| Formula | Space group | System | Theory | E_PBE − E_PBE(lower structure in the trial's report) [meV per atom] |
|---|---|---|---|---|
| TiNiSi | F4̄3m | compare: structure | PBE against the same structure | 84 |
| CrAsO4 | I41md | compare: structure | PBE against the same structure | -1 |
| CaTa2O6 | Pmc21 | compare: structure | PBE against the same structure | 21 |
| Heusler LuPt₂In | - | compare: structure | PBE against the same structure | 26 |
| KPbIF₂ | I4mm | compare: structure | PBE against the same structure | 6 |
| KTaO₃ | Ima2 | compare: structure | PBE against the same structure | 39 |
| LiOH·H₂O | P2 | compare: structure | PBE against the same structure | 122 |